Computed values

Crystal & Symmetry & System & Method & Remark & Result \\
\hline
monoclinic Ba$_{2}$Si$_{3}$O$_{8}$ (dibarium trisilicate) & P2$_{1}$ & - & r2SCAN meta-GGA & signs depend on the cell's orientation & Pockels coefficient r$_{22}$ -0.22 pm/V; Pockels coefficient r$_{63}$ 0.14 pm/V; Pockels coefficient r$_{43}$ 0.13 pm/V; Pockels coefficient r$_{41}$ 0.11 pm/V; Pockels coefficient r$_{12}$ 0.06 pm/V; Pockels coefficient r$_{61}$ -0.01 pm/V \\
orthorhombic NiSrC$_{2}$ & Amm2 & - & r2SCAN meta-GGA & signs depend on the cell's orientation & d$_{15}$ -1.6 pC/N; d$_{24}$ -1.1 pC/N; d$_{31}$ 2.4 pC/N; d$_{32}$ 2.7 pC/N; d$_{33}$ -2.4 pC/N \\
B20 osmium monosilicide & - & n-type carriers & r²SCAN + SOC & The undoped crystal's own electrons and holes change the coefficient by 10 μV/K or more up to 10¹⁸ per cm³ at 300 K, up to 10²⁰ at 600 K and up to 10²¹ at 900 K, and the second set's often at heavier doping and lower temperature too. Those values, of which some even have their sign reversed, hang on the gap, and on giving electrons and holes the same relaxation time. HSE06 gives these bands a gap of 0.77 eV & Seebeck coefficient S at T = 600 K and doping concentration 1e+18 cm⁻³ 52 uV/K; Seebeck coefficient S at T = 600 K and doping concentration 1e+19 cm⁻³ -17 uV/K; Seebeck coefficient S at T = 600 K and doping concentration 1e+20 cm⁻³ -307 uV/K; Seebeck coefficient S at T = 600 K and doping concentration 1e+21 cm⁻³ -190 uV/K \\
monoclinic TiCsBr$_{3}$ & C2/m & - & r²SCAN+U+rVV10 & - & heat of formation -1.8 eV/atom \\
CsHoZnTe3 & Cmcm & - & r²SCAN and r²SCAN+rVV10 & - & high-frequency dielectric constant 6.11; ε$_{ion}$ 5.31; optical index n 2.47; linear birefringence 0.414; electronic zero-frequency reflectivity R(0) 0.180; α$_{el}$ 31.8 Å³ per formula unit \\
Sc3RhC4 & C2/m & electrons & r²SCAN + SOC & The undoped crystal's own electrons and holes change the coefficient by 10 μV/K or more up to 10²¹ per cm³ at 300 K, up to 10²¹ at 600 K and up to 10²¹ at 900 K, and the second set's often at heavier doping and lower temperature too. Those values, of which some even have their sign reversed, hang on the overlap, and on giving electrons and holes the same relaxation time. r2SCAN can close a real gap & peak relaxation-time-normalized power factor at room temperature 1.3 ×10¹⁰ W/(m K² s); peak relaxation-time-normalized power factor at 600 K 0.69 ×10¹⁰ W/(m K² s); peak relaxation-time-normalized power factor at 900 K 0.0024 ×10¹⁰ W/(m K² s) \\
Cd5Te4Se & P3m1 & - & r²SCAN+rVV10 & - & highest phonon frequency ω$_{max}$ 192 cm^-1; mean vibrational frequency 104 cm^-1; θ$_{D}$ (from mean phonon frequency) 200 K; widest phononic band gap 0 cm^-1; vibrational zero-point energy 19.4 meV/atom; specific heat capacity at constant volume c$_{V}$ (T = 298 K) 0.211 J g⁻¹ K⁻¹ \\
monoclinic UB$_{2}$O$_{6}$ (uranyl metaborate) & C2/c & - & r²SCAN+rVV10 & - & root-mean-square displacement of oxygen atoms along a at 298 K 0.101 Å; root mean square displacement (RMSD) of O along the crystallographic b axis at 298 K 0.099 Å; root-mean-square displacement of oxygen along the c axis at 298 K 0.134 Å \\